Calculated properties

Q: What does DFT-PBEsol give for orthorhombic PbCu2Te3 in Imm2, orthorhombic?
A: The electronic density of states near the Fermi level (within about 0.2 eV) is 0.554 states/eV per atom, the Voigt–Reuss–Hill shear modulus is 13.23 GPa, the Young's modulus (Voigt–Reuss–Hill average) is 36.48 GPa, the νH is 0.379, the longitudinal wave velocity of the polycrystalline aggregate is 3.144 km s⁻¹ and the transverse wave speed cT in a polycrystalline solid is 1.388 km s⁻¹.